Calculated properties

crystal & symmetry & case & theory & remark & substitutional energy [eV] \\
\hline
spinel GeCu2O4 & I41/amd, tetragonal & point defect Se_{O}, 1 of 16 replaced & SevenNet-0 (machine-learned potential) & - & 2.26 \\
La5P4S & C2/m, monoclinic & point defect B_{P} (site 1 of 2), 1 of 12 replaced & HSE06 & - & 4.67 \\
strontium copper oxide Sr3Cu2O5 & Immm, orthorhombic & point defect F_{O} (site 2 of 3), 1 of 25 replaced & LDA & doubtful: it includes the strain energy of another functional's geometry & -1.61 \\
CsMg4As3 & P4/mmm & S substituting for As (8-fold site), 1 in 12 & r2SCAN & - & 0.40 \\
TeO3 & P6322 & Ta substituting for Te, 1 in 12 & HSE06 & doubtful: it includes the strain energy of another functional's geometry & -5.18 \\
cubic BaFeO3 & - & point defect Ge_{Fe}, 1 of 7 replaced & r2SCAN & - & -0.75 \\
Mn4Co3 intermetallic & R-3, rhombohedral & point defect Cr_{Mn} (next to 6 Co and 2 Mn), 1 of 16 replaced & PBEsol & doubtful & 0.30 \\
NbMoRu6 intermetallic & P4/mmm, tetragonal & point defect Zr_{Nb}, 1 of 4 replaced & PET-OMat-S (machine-learned potential) & - & -0.22 \\
tantalum niobium molybdenum sulfide Ta2NbMo2S10 & P1, triclinic & point defect I_{S} (site 5 of 10), 1 of 20 replaced & rev-vdW-DF2 & doubtful: it includes the strain energy of another functional's geometry & 0.57 \\
RhSi3As2 & P1 & Ni substituting for Rh (site 1 of 2), 1 in 6 & r2SCAN & - & 1.57 \\
Sc3BSn & R-3m & Pb substituting for Sn, 1 in 7 & r2SCAN+rVV10 & - & 0.32 \\
scandium cobalt gallium germanide Sc3CoGa3Ge2 & P31m, trigonal & point defect Al_{Ge}, 1 of 6 replaced & PET-OMat-S (machine-learned potential) & - & 0.72 \\
Rb2ZrClBr5 & I4mm, tetragonal & point defect Se_{Cl}, 1 of 4 replaced & PET-OMat-S (machine-learned potential) & doubtful: the cell's symmetry or starting geometry may have kept it from a lower structure & 2.77 \\
titanium cobalt germanide Ti4Co7Ge6 & Im-3m, cubic & point defect Sn_{Ge}, 1 of 12 replaced & HSE06 & doubtful: it includes the strain energy of another functional's geometry & 1.25 \\
ScBi3Sb2Te9 & P3m1, trigonal & point defect Pb_{Bi} (site 3 of 3), 1 of 9 replaced & rVV10 & - & -0.12 \\
NaBC & P-6m2, hexagonal & point defect Ga_{B}, 1 of 12 replaced & HSE06 & doubtful: it includes the strain energy of another functional's geometry & 2.79 \\
Au3Ag12Cu intermetallic & P4/mmm, tetragonal & point defect Hg_{Au} (site 1 of 2), 1 of 6 replaced & PBEsol & - & 0.05 \\
ordered Cd0.2Hg0.8Te & I-4, tetragonal & point defect As_{Te} (next to 4 Hg), 1 of 15 replaced & MS-PBEl & doubtful: it includes the strain energy of another functional's geometry & 0.98 \\
Zr2TiNbN4 & P4mm & C substituting for N (next to 4 Nb, 1 Ti and 1 Zr), 1 in 16 & HSE06 & doubtful & 0.69 \\
Sc2Se3 (scandium sesquiselenide) & C2/m, monoclinic & point defect I_{Se} (site 1 of 2), 1 of 18 replaced & r2SCAN-L & doubtful: it includes the strain energy of another functional's geometry & 0.83 \\
In5GaP4As2 & P-4m2 & Ge substituting for In (next to 2 As and 2 P), 1 in 10 & PBEsol & - & 1.01 \\
Ca2AgO6I & R3, rhombohedral & point defect Pd_{Ag}, 1 of 4 replaced & PBEsol & - & 1.35 \\
Ag13In3 intermetallic & Amm2, orthorhombic & point defect Sn_{In} (next to 11 Ag and 1 In), 1 of 6 replaced & PBEsol & - & 0.15 \\
W6PtNi intermetallic & P4/mmm, tetragonal & point defect Li_{Ni}, 1 of 4 replaced & r2SCAN & - & 1.39 \\
CsVCl6 & F-43m & Ge substituting for V, 1 in 4 & r2SCAN & - & 3.20 \\
KMnCl3 & I4/mcm & Br substituting for Cl (2-fold site), 1 in 24 & r2SCAN+rVV10 & - & 0.42 \\
In6AsSb5 & P1, triclinic & point defect Cd_{In} (site 3 of 6), 1 of 18 replaced & LDA & doubtful: it includes the strain energy of another functional's geometry & 0.45 \\
metacinnabar (mercuric sulfide) & - & point defect Re_{Hg}, 1 of 16 replaced & HSE06 & doubtful: it includes the strain energy of another functional's geometry & 2.20 \\
UV2 intermetallic & Fd-3m, cubic & point defect La_{U}, 1 of 8 replaced & PET-OMat-S (machine-learned potential) & - & 1.29 \\
Pd6SnBi2 & Cm & Ge substituting for Sn, 1 in 4 & PBEsol & - & 0.65 \\
magnesium iridium copper boride Mg2Ir5CuB2 & P4/mbm, tetragonal & point defect Pt_{Ir} (4-fold site), 1 of 20 replaced & optPBE-vdW & - & -0.12 \\
orthorhombic copper metagermanate & Pmma, orthorhombic & point defect Co_{Cu}, 1 of 6 replaced & r2SCAN & not the ground state; doubtful: it includes the strain energy of another functional's geometry & -0.53 \\